Task: estimate the MACE-MPA-0 (machine-learned potential) result for CdSb₂PbO₆ (R3).
Answer: heat of formation -1.2 eV per atom

Task: estimate the PET-OMAD-S (machine-learned potential) result for Mg₂Hg₂SSe₃ (P3m1).
Answer: heat of formation -0.7 eV per atom

Q: What does HSE06 hybrid DFT give for NaAgCdSiO₄ (I-4)?
A: The heat of formation is -1.7 eV per atom.

Task: estimate the r2SCAN meta-GGA result for InYO2 (P63/mmc).
Answer: heat of formation -1.8 eV per atom

Task: estimate the DFT (PBEsol) result for NaLi2Tl2Br5 (Cm).
Answer: heat of formation -1.3 eV per atom

Task: estimate the DFT (PBEsol) result for Sr₂MgAg (P4mm).
Answer: heat of formation -0.1 eV per atom

Q: What does WC give for Sr₂MnHgO₂Se₂ (Cm) (remark: doubtful: it includes the strain energy of another functional's geometry)?
A: The heat of formation is -1.7 eV per atom.

Q: What does PBEsol+SOC give for Sc₃Ru₂Cd (P4/mmm) (remark: doubtful: it includes the strain energy of another functional's geometry)?
A: The heat of formation is -0.5 eV per atom.

Q: What does SCAN+rVV10 give for ZrTaSe₂Te₂ (P3m1)?
A: The heat of formation is -0.9 eV per atom.

Task: estimate the PET-OMat-S (machine-learned potential) result for GaAl₃PAs₃ (Cm).
Answer: heat of formation -0.5 eV per atom

Task: estimate the r2SCAN meta-GGA result for BaAlAu₂Zn (I-4m2).
Answer: heat of formation -0.6 eV per atom

In experiments on AuSn2 (Pbca), the formation enthalpy is -10.14 kcal/mol (298.15 K).
Q: What does DFT-LDA give for AuSn₂ (Fm-3m)?
A: The heat of formation is -0.1 eV per atom.

Q: What does vdW-DF3-opt2 give for LaNb₂Ru₃ (P4/mmm) (remark: doubtful: it includes the strain energy of another functional's geometry)?
A: The heat of formation is -0.2 eV per atom.

Task: estimate the PET-MAD-S 1.6 (machine-learned potential) result for MgTaIr₂ (Pmmm).
Answer: heat of formation -0.6 eV per atom

Q: What does DFT-LDA give for CaPtCuGe₂ (I-4m2)?
A: The heat of formation is -0.6 eV per atom.

Task: estimate the HSE06 hybrid DFT result for Sr2CdPAs (P21/m).
Answer: heat of formation -1.0 eV per atom